First-principles data

KLaSn2O6 (potassium lanthanum tin oxide) in P4/mmm, no. 123, -2.4% [100] uniaxial strain / vdW-DF-cx / energy relative to the unstrained cell: 6.727 meV/atom / uniaxial stress, positive in tension: -6.512 GPa
MgHg3S4 in R3m, +0.8% biaxial strain in the (0001) plane / AM05 / energy relative to the unstrained cell: 0.924 meV/atom / mean in-plane stress, positive in tension: 0.795 GPa
SnBiSe3 in R-3, -1.6% biaxial strain in the (0001) plane / rev-vdW-DF2 / energy relative to the unstrained cell: 3.569 meV/atom / mean in-plane stress, positive in tension: -1.213 GPa
germanium(IV) fluoride in C2/c, no. 15, under biaxial strain of +3% in the (010) plane / rVV10 / energy relative to the unstrained cell: 1.804 meV/atom / mean in-plane stress, positive in tension: 0.618 GPa
Fe5Si7 (iron silicide) in I4mm, no. 107, under biaxial strain of -2% in the (001) plane / DFT (r2SCAN) (remark: doubtful) / energy relative to the unstrained cell: 12.75 meV/atom / mean in-plane stress, positive in tension: -8.303 GPa
high-pressure clinoenstatite (magnesium metasilicate), +5.4% shear, axes [001] and [010] / CHGNet 0.3.0 (machine-learned potential) / energy relative to the unstrained cell: 6.968 meV/atom / shear stress: 3.900 GPa
BeCd5S3Te3 in Cm, no. 8, under biaxial strain of -2.4% in the (001) plane / SevenNet-l3i5+D3(BJ) (machine-learned potential) / energy relative to the unstrained cell: 5.272 meV/atom / mean in-plane stress, positive in tension: -1.286 GPa
Sc4CSeS2 in P-1, +1.2% biaxial strain in the (001) plane / PET-OMat-S (machine-learned potential) / energy relative to the unstrained cell: 2.986 meV/atom / mean in-plane stress, positive in tension: 2.246 GPa
Al3B4P5As2 in Imm2, +1.5% biaxial strain in the (010) plane, other dimensions held / DFT-PBEsol / energy relative to the unstrained cell: 6.017 meV/atom / mean in-plane stress, positive in tension: 4.115 GPa
V11Co intermetallic in Immm, no. 71, -1.2% [001] uniaxial strain / PET-OMat-S (machine-learned potential) / energy relative to the unstrained cell: 0.350 meV/atom / uniaxial stress, positive in tension: -0.712 GPa
Fe2Mn intermetallic in C2/m, no. 12, +1.5% [010] uniaxial strain / PET-OMat-S (machine-learned potential) / energy relative to the unstrained cell: 0.207 meV/atom / uniaxial stress, positive in tension: 0.616 GPa
anti-CdCl2-type cesium monoxide, under biaxial strain of -1.5% in the (0001) plane / DFT (LDA) / energy relative to the unstrained cell: 1.793 meV/atom / mean in-plane stress, positive in tension: -0.648 GPa
delafossite AgInO2 in R-3m, +1.2% shear strain between [11-20] and [0001] / SevenNet-l3i5 (machine-learned potential) / energy relative to the unstrained cell: 0.078 meV/atom / shear stress: 0.135 GPa
Nb7Ni intermetallic in R-3m, no. 166, +1% strain along the [11-20] axis, no transverse cell relaxation / GFN1-xTB (tight binding) / energy relative to the unstrained cell: 0.987 meV/atom / uniaxial stress, positive in tension: 1.109 GPa
θ-CuAl2 in I4/mcm, no. 140, under biaxial strain of -1.2% in the (100) plane / SevenNet-0 (machine-learned potential) / energy relative to the unstrained cell: 0.915 meV/atom / mean in-plane stress, positive in tension: -0.885 GPa
SrCuMnGe2 (strontium copper manganese germanide) in I-4m2, no. 119, +3% [001] uniaxial strain / hybrid DFT (HSE06) (remark: doubtful) / energy relative to the unstrained cell: 4.670 meV/atom / uniaxial stress, positive in tension: 2.552 GPa
Fe6Ga2N (iron gallium nitride) in P4/mmm, no. 123, under biaxial strain of +2.4% in the (001) plane, other dimensions fixed / SevenNet-l3i5 (machine-learned potential) / energy relative to the unstrained cell: 18.64 meV/atom / mean in-plane stress, positive in tension: 10.60 GPa
β-NaFeO2-type zinc germanium dinitride, +2.25% [100] uniaxial strain / SevenNet-l3i5+D3(BJ) (machine-learned potential) / energy relative to the unstrained cell: 4.212 meV/atom / uniaxial stress, positive in tension: 5.267 GPa
tetragonal LaVO4 in I41/amd, +1.5% biaxial strain in the (001) plane / CHGNet 0.3.0 (machine-learned potential) / energy relative to the unstrained cell: 2.410 meV/atom / mean in-plane stress, positive in tension: 1.632 GPa
trichromium silicide in Pm-3n, no. 223, under biaxial strain of +3% in the (001) plane / MACE-MPA-0 (machine-learned potential) / energy relative to the unstrained cell: 29.45 meV/atom / mean in-plane stress, positive in tension: 13.10 GPa
B2 IrAl in Pm-3m, +3% uniaxial strain along [110] / PET-MAD-S 1.6 (machine-learned potential) / energy relative to the unstrained cell: 11.26 meV/atom / uniaxial stress, positive in tension: 8.793 GPa
Al4Zr2C5 in R-3m, -0.75% biaxial strain in the (10-10) plane / MACE-MPA-0 (machine-learned potential) / energy relative to the unstrained cell: 1.558 meV/atom / mean in-plane stress, positive in tension: -2.747 GPa
Co3Ga2In2 intermetallic in R-3m, no. 166, under biaxial strain of +0.75% in the (10-10) plane / PET-OMat-S (machine-learned potential) / energy relative to the unstrained cell: 0.987 meV/atom / mean in-plane stress, positive in tension: 1.380 GPa
SC16 GaAs in Pa-3, +2.4% biaxial strain in the (001) plane / bond-order (force field) / energy relative to the unstrained cell: 8.823 meV/atom / mean in-plane stress, positive in tension: 3.266 GPa